With harmonic transition-state theory on RPBE//rev-vdW-DF2, we obtain for CO release from adsorbed Rh(acac)(CO)2, leaving Rh(acac)(CO)* and CO*, over Rh(211) at a precoverage of 5.6 CH3 per nm² (1.78 nm² cell, acac: acetylacetonate) (remark: may be too fast, as any rise to the separated fragments isn't counted) a common logarithm of the reaction probability per surface collision from the gas phase at 300 °C, layer blocking not included of -16.9.

Calculations on the reaction CH3OH* → CH2OH* + H* on Ir(111) precovered with 1.9 (Cp) per nm² (1.61 nm² cell) with harmonic transition-state theory on rev-vdW-DF2 (remark: this method missed its lab check on clean surfaces' barriers; the layer has a lower arrangement that the search missed; any barrier to entering the layer is left out) yield a common logarithm of the reaction probability per surface collision from the gas phase at 300 °C, layer blocking not included of -4.7.

Calculations on the decomposition of surface-bound N2H4 to surface-bound NH2NH and H on Mo(110) with 3.6 coadsorbed PF3 per nm² (1.12 nm² cell) with harmonic transition-state theory on rev-vdW-DF2 (remark: this method missed its lab check on clean surfaces' barriers; the barrier may be too high, as the path starts above the reactants' lowest state; any barrier to entering the layer is left out) yield a common logarithm of the reaction probability per surface collision from the gas phase at 300 °C, layer blocking not included of 0.0.

With harmonic transition-state theory on r²SCAN+rVV10//rev-vdW-DF2, we obtain for the HCOOH* → CHOH* + O* step on ruthenium(10-15) carrying 2.4 preadsorbed N,N'-dimethylacetamidinate (Me-amd) ligands per nm² (1.69 nm² cell, Me-amd: N,N'-dimethylacetamidinate) (remark: the same calculation in rev-vdW-DF2 missed its lab check on clean surfaces' barriers; any barrier to entering the layer is left out) a common logarithm of the reaction probability per surface collision from the gas phase at 300 °C, layer blocking not included of -0.7.

With harmonic transition-state theory on RPBE//rev-vdW-DF2, we obtain for the decomposition of SiH3N(CH3)2* to SiH2N(CH3)2* + H* over Ni/Si-terminated NiSi(111) in the presence of preadsorbed atomic chlorine (6.9 atoms/nm²) (1.16 nm² cell) (remark: the surface itself rearranges; the layer rearranges into a higher form than its reference, and a lower one may exist; may be too fast, as any rise to the separated fragments isn't counted) a common logarithm of the reaction probability per surface collision from the gas phase at 300 °C, layer blocking not included of -21.1.